{"formula": "vanadium aluminium carbide MAX phase", "case": "isolated Rh impurity", "xc": "r2SCAN", "remark": "it replaces Al; with a chemical potential of -0.67 eV for the replaced atom", "heat of solution from its element [eV]": -0.50}
{"formula": "AgZn3InS5", "sg": "P1", "case": "In on Zn's site, site 1a at 0.0 0.19 0.59", "xc": "r2SCAN with HSE06 band edges", "transition level above valence band (+1/0) [eV]": 2.37, "transition level below conduction band (+1/0) [eV]": 0.03}
{"formula": "ordered Hf0.5Zr0.5O2", "sg": "Pc", "case": "substitutional F on the O site next to an O-site vacancy, an ordered alloy", "xc": "HSE06", "transition level above valence band (0/-3) [eV]": 5.09, "transition level below conduction band (0/-3) [eV]": 0.50}
{"formula": "Zn3Sb4O6F6", "sg": "I-43m", "case": "(100) surface, ending in half a plane of O2F2 over 2 Sb", "xc": "r2SCAN", "outer atoms move out from slab middle (F) [Å]": -0.14, "outer atoms move out from slab middle (O) [Å]": 0.02}
{"formula": "(311)-oriented Lu2ZnO4 surface", "sg": "C2/m", "case": "terminated by ZnO (out of ZnO4) over 3 O (out of ZnO4) and 2 Lu, from the bulk band edges", "xc": "HSE06", "ionization potential [eV]": 6.75}
{"formula": "monoclinic hafnium(IV) oxide", "case": "substitutional Mg on the Hf site next to substitutional Mg on the Hf site", "xc": "r2SCAN", "binding energy (positive if they attract) (Mg_Hf(-2) + Mg_Hf(0) → Mg_Hf–Mg_Hf(-2)) [eV]": 0.64}
{"formula": "(0001)-oriented PtAuIn2 surface", "sg": "P-3m1", "case": "terminated by a half-occupied layer of Au over In", "xc": "r2SCAN", "work function [eV]": 3.98}
{"formula": "Mg2ZnN2", "sg": "I4/mmm", "case": "Zn-site vacancy, in equilibrium with the phases into which the crystal would decompose", "xc": "r2SCAN with HSE06 band edges", "remark": "further charges may be stable", "formation energy with Fermi level at valence band top (charge -2) [eV]": 5.42}